{"compound": "Ga6BiPO14", "space_group": "R3m", "method": "LDA", "hole mass (harmonic mean over directions) [m_e]": 3.909}
{"compound": "B2 LuAu", "system": "(1 1 0) surface, 15.0 Å thick layer", "method": "WC", "remark": "doubtful: it includes the strain energy of another functional's geometry", "surface energy [J/m2]": 1.22}
{"compound": "WMoSe2Te2", "space_group": "P3m1", "method": "rev-vdW-DF2", "calculated widest gap near the Fermi level [eV]": 0.392, "calculated gap between filled and empty levels [eV]": 0.392}
{"compound": "HfP (hafnium phosphide)", "space_group": "Fm-3m", "system": "(0 0 1) surface, 13.1 Å thick layer", "method": "PBEsol", "density of states within about 0.2 eV of the Fermi level [states/eV per atom]": 0.483}
{"compound": "HfPtS4", "space_group": "C2/m", "system": "neutral missing Hf atom, 36-atom supercell, referenced to the pure elements", "method": "MACE-MPA-0+D3(BJ) (machine-learned potential)", "defect formation energy [eV]": 5.96}
{"compound": "OsCoSb4", "space_group": "P2/m", "method": "PBE", "calculated band gap [eV]": 0.00}
{"compound": "As2Se3 (arsenic selenide)", "space_group": "P21/c", "system": "freestanding sheet, 3L", "method": "LDA", "hole mass (harmonic mean over directions) [m_e]": 0.348}
{"compound": "Ti8C5", "space_group": "R-3m", "system": "substitutional O on the C site (site 2 of 3), sublattice concentration 1/20", "method": "PBEsol", "lattice constant a [Å]": 6.064, "lattice constant c [Å]": 14.73, "mean distance from the doped site to its 6 nearest neighbours [Å]": 2.161, "change in volume per atom [%]": -0.314}